We ran optB88-vdW//rev-vdW-DF2 on the reaction Al(CH₃)₃Cl* + RuCl(CO)₃* → Ru(CH₃)Cl(CO)₃* + Al(CH₃)₂Cl* on the Al/Ru-terminated RuAl(110) surface (remark: the same calculation in rev-vdW-DF2 missed its lab check; the barrier may be far too high, as the path may not begin at the reactant's lowest pose; only an estimate, as no saddle converged) and found that its transition-state energy relative to the separately adsorbed reactants is 0.96 eV.
We ran r²SCAN on a Ga atom (bonded to 5 O; to 4 O without the defect; 3.75 Å from the defect) at an O vacancy (charge +2; the missing O was bonded to 2 Ga and 1 Zn; nearest metals Ga at 1.9 Å, Ga at 2.2 Å, Zn at 2.5 Å, Ga at 3.4 Å and Ga at 3.5 Å) in amorphous Ga-Zn oxide (Ga:Zn = 2:1) (remark: such values missed their lab check; a learned potential made the glass) and found that its ⁷¹Ga quadrupole coupling C_Q (eQV_zz/h) is -8.8 MHz and its asymmetry ηQ of the quadrupole coupling tensor is 0.83.
We ran finite-field PBEsol on those unreacted O-H bonds that were held in place (3 per cell) around the step O-HfCl3* + MeNH2 → O-HfCl2(NHMe)* + HCl (earlier: HfCl4 binds at O-H and loses Cl as HCl) on Q³ α-cristobalite SiO₂(101) surface (4.9 SiOH nm⁻²) (in-plane cell area of 1.6 nm²) (remark: not checked against measurements; another conformer than in r2SCAN+rVV10; the product may have lower forms; each bond is taken as a local mode) and found that its total IR intensity of their stretching modes after the reaction step (electric field normal to the surface) is 30 km/mol.
We ran r2SCAN+rVV10 on rev-vdW-DF2 geometries on an ordered monolayer of the alcohol C10H5F17O (R-OH → RO* + H*, R = 1H,1H,2H,2H-perfluorodecyl, H* on a surface anion) on adsorbate-free monoclinic HfO₂(001) surface (grafting density 3.79 molecules/nm², 1 per simulation cell) (remark: this kind of calculation missed its lab check; such changes were mostly too negative; the surface may rebuild to a lower form) and found that its ΔΦ (vacuum level shift, no band bending) is 0.56 eV.
We ran PBEsol on HSE06 geometries on Hg on Si's site in β-Si3N4 [P63/m] (charge -1, spin 1/2, about Cs symmetry, nucleus: N with 3 Si at 1.73 to 1.74 Å, 2.58 Å from the atom with the most spin) and found that its isotropic part of the nitrogen-14 hyperfine tensor is 6.47 MHz, its ¹⁴N anisotropic hyperfine constant b (A∥ = a + 2b) is 4.15 MHz, its ¹⁴N nuclear quadrupole coupling constant is -1.69 MHz and its spin-up minus spin-down electron count in the atom's Voronoi cell is 0.080 electrons.
When Mn4 cluster on Ti(0001) (energetically preferred flat adsorption geometry) is calculated with GGA-PBEsol (remark: includes a change of the slab's own moment; the program warned about an electronic state; the slab's magnetism may be an artefact; its magnetic state differs between methods), the smallest Mn-Mn separation within the cluster is 2.53 Å, the shortest adsorbate–Ti(surface) distance is 2.31 Å, the cluster-projected net spin moment, Hirshfeld scheme is 11.1 μB and the cluster–support adhesion energy, E_adh (gas-phase cluster fixed in the adsorbed geometry as reference, positive for binding) is 11.84 eV.
We ran r2SCAN+rVV10 on the band of the Si-Cl stretch of Cl bonded to Si (one mode per cell) at the reacting site after the step SiH3Cl(g) → SiH2Cl* + H* (at neighbouring atoms of two dimers in one row (bare Si and bare Ge)) on bare Si(001)-2×1 (in-plane cell area of 2.4 nm²) (remark: the product may have lower forms) and found that its bond length averaged over the stretching bonds is 2.058 Å and its Cartesian force constant of the bonded pair projected onto the bond axis is 14.7 eV/Å².
When an intermediate species in the vapor-phase ligand exchange of BBr₃ with TiCl₄ producing BBr₂Cl and TiBrCl₃ (singlet state, old and new bonds both present) is calculated with ωB97M-V//ωB97X-D3(BJ) (remark: not checked against measurements), the enthalpy at 298 K with respect to the infinitely separated reactants is 16.6 kJ/mol.
We ran r2SCAN-D4/SMD//B3LYP-D4 with 12 explicit outer waters on the aqueous equilibrium [Fe(H2O)6]³⁺ + C9H6NO⁻ ⇌ [Fe(C9H6NO)(H2O)4]²⁺ + 2 H2O (ligand, in any protonation state: 8-hydroxyquinolinate) (remark: the same calculation in ωB97M-V/SMD missed its lab check; the method's mean absolute error on like measurements is 2.9 log units; a ligand is largely a radical, so the oxidation state is only formal) and found that its log₁₀ K_bind (25 °C) is 13.5.
When an O atom (bonded to 2 In and 2 Zn; 3.45 Å from the defect) at an O vacancy (charge 0; the missing O was bonded to 4 In; nearest metals In at 1.4 Å, In at 2.0 Å, In at 2.4 Å, In at 2.8 Å and Zn at 3.7 Å) in amorphous In-Zn-O with In:Zn = 2:1 is calculated with r²SCAN (remark: not checked against measurements; a learned potential made the glass; with the core hole its sign may differ), the initial-state O 1s core-level binding energy shift relative to the O average in the defect-free film is 0.56 eV and the change in the atom's initial-state O 1s binding energy on introducing the defect is -0.07 eV.
We ran r2SCAN+rVV10 on an O vacancy defect near the polar-face SiO₂/4H-SiC interface, model no. 4 (5.1 Å into the amorphous SiO2 from interface 1, the Si face, (0001), of 4H-SiC against SiO2, total charge 0, reaction: Si-Si + a free H atom → Si• + H-Si, or a bridge of H) (remark: one path at one site in one model; may include a change elsewhere in the stack; not checked against measurements) and found that its transition-state energy relative to the neutral site plus a free H atom is -0.10 eV and its EFS relative to neutral site + free H atom is -2.46 eV.
We ran rev-vdW-DF2 on an ordered monolayer of the phosphonic acid C10H6F17O3P (R-PO(OH)2 → RPO3H* + H*, R = 1H,1H,2H,2H-perfluorodecyl, H* on a surface anion) on adsorbate-free hexagonal-phase La₂O₃(0001) (grafting density 2.99 molecules/nm², 2 per simulation cell) (remark: this kind of calculation missed its lab check; such tilts were far too large; protons moved, so the layer isn't quite the equation's product; includes a rearrangement of the surface) and found that its average chain tilt angle with respect to the surface normal is 41.5 deg.